Formula & Symmetry & Method & Result \\
\hline
ReMo$_4$TaS$_{12}$ & No. 174 & DFT-HSE06 & calculated band gap with SOC 1.07 eV \\
Ca7SnGe12O32 & Cm & DFT-HSE06 & calculated band gap with SOC 3.16 eV; ρ 4.83 g cm⁻³; energy above the convex hull of competing phases 40 meV/atom \\
Ag$_{8}$Mg$_{16}$Ga$_{7}$SnPS$_{31}$ & Cm, monoclinic & r2SCANh & calculated band gap with SOC 1.80 eV; ρ 3.35 g cm⁻³; energy above the convex hull of competing phases 44 meV/atom \\
Li$_{3}$CuGaAl$_{3}$Ge$_{8}$N$_{16}$ & P1, triclinic & DFT-HSE06 & calculated band gap with SOC 2.85 eV \\